Computed values

Crystal & Symmetry & Theory & Result \\
\hline
PbPuV2O8 & C2/m & r2SCAN+U & absolute local spin moment on Pu including SOC 3.35 μB; net spin moment μ$_{S}$ from a spin-orbit calculation 3.84 μB per formula unit \\
TlCaBiO4 & Imma & r2SCAN & volume 16.6 Å³/atom \\
Ti3Ru2Pd & P4/mmm & r2SCAN & closest Ti–Ru contact distance 2.64 Å; closest Ti–Pd contact distance 2.74 Å \\
V13Mo2 & P-1 & r2SCAN & d ln μ/d ln V of the magnetic moment μ 7.59; bulk modulus (K) 166 GPa \\
triclinic perovskite bismuth nickel oxide & - & r2SCAN+U shifted to the HSE06 gap & static index of refraction (electronic only) 2.64; ion-clamped dielectric constant 6.98; index of refraction at 589 nm 3.22; birefringence in the long-wavelength limit 0.190; 589 nm birefringence 0.461; threshold energy for direct absorption of 1 per micrometer 1.83 eV \\
LaRhSbO & P4/nmm & r2SCAN & average Bader charge of La 1.98 e; average Bader charge of Rh -0.52 e; average Bader charge of Sb -0.10 e; average Bader charge of O -1.36 e \\
La$_{2}$MgMnSe$_{5}$ & Cmc2$_{1}$ & r2SCAN & compression modulus 62 GPa \\
NaY2PaS6 & R3 & r2SCAN+rVV10 & ΔE$_{hull}$ 50 meV/atom; cohesive energy of the solid 5.56 eV atom⁻¹; density 4.09 g/cm^3; DFT+SOC formation energy -2.049 eV atom⁻¹ \\